Computed values

formula & symmetry & case & theory & remark & ΔE$_{sub}$ [eV] \\
\hline
SnSi$_2$N$_4$ & No. 11 & boron at the silicon position (site 2 of 2), 1/8 substitution & DFT-PBEsol & - & 3.0 \\
Os$_2$Hf Laves phase & - & tantalum at the hafnium position, 1/12 substitution & DFT-r2SCAN & - & 1.0 \\
B2 PdCu & Pm-3m & Co substituting for Cu, 1 in 16 & DFT-PBEsol & - & 0.5 \\
shandite (Pb$_2$Ni$_3$S$_2$) & - & arsenic at the lead position (8-fold site), 1/8 substitution & DFT-r2SCAN & - & 0.8 \\
Na2BaSi4 & Ima2 & Mg substituting for Na (13-fold site), 1 in 8 & DFT-PBE & - & 1.0 \\
NaCl-type hafnium(IV) carbide & - & scandium at the hafnium position, 1/16 substitution & DFT-PBE & doubtful: it includes the strain energy of another functional's geometry & 1.1 \\
Al$_4$W & No. 87 & tantalum at the tungsten position, 1/5 substitution & rSCAN & doubtful: it includes the strain energy of another functional's geometry & -0.3 \\
L12-ordered CuAu$_3$ & - & zinc at the copper position, 1/8 substitution & DFT-PBEsol & - & -0.5 \\
CuAl & No. 187 & lithium at the copper position, 1/18 substitution & DFT-r2SCAN & - & -0.1 \\
In$_2$GaP$_2$Bi & No. 156 & tin at the bismuth position, 1/4 substitution & PET-OMat-S (machine-learned potential) & - & 0.1 \\
Co4GeSi3 & R3 & Pt substituting for Co (next to 6 Co, 1 Ge and 6 Si), 1 in 16 & PET-OMat-S (machine-learned potential) & - & 0.4 \\
InPd$_2$La & No. 194 & lead at the indium position, 1/8 substitution & DFT-PBEsol & - & 0.4 \\